First-principles data

bare Mo(110) surface, reaction TiCl4 → TiCl2* + Cl* + Cl* (in which further bonds part too), slab cell with a surface area of 1.12 nm² by r²SCAN+rVV10 (remark: an unconfirmed saddle; the saddle may be that of another motion) → QTAIM charge of the reacting Mo atom at the transition state 0.01 e, QTAIM charge of the reacting Ti atom at the transition state 1.43 e, QTAIM charge of the reacting Cl atom at the transition state -0.67 e